Simulation summary

Within B1WC, a C atom occupying a N lattice site in AlNOZn (No. 29) (on 1 of 8 sublattice sites) is found to have a calculated largest energy gap near the Fermi level of 1.641 eV, a calculated HOMO-LUMO gap of 1.641 eV, a net spin magnetic moment per cell of 1 μB and a largest single-site spin moment (m_max) of 0.324 μB.
A neutral Zr vacancy (site 2 of 2) in Pb3Zr2TiO9 (P3m1) (30-atom cell) was studied in r2SCAN (remark: doubtful: the moment doesn't fit the electron count, so bands are partly filled on this k-mesh), where its calculated largest energy gap near the Fermi level equals 1.713 eV and its calculated HOMO-LUMO gap equals 0.000 eV.
Within MS1, CuSe2Y (No. 14) is found to have a calculated largest energy gap near the Fermi level of 1.143 eV and a calculated HOMO-LUMO gap of 1.143 eV.
An In atom occupying a Cd lattice site (site 7 of 8) in Cd8SSe7 (No. 156) (on 1 of 24 sublattice sites) was studied in PBEsol, where its calculated largest energy gap near the Fermi level equals 0.307 eV and its calculated HOMO-LUMO gap equals 0.000 eV.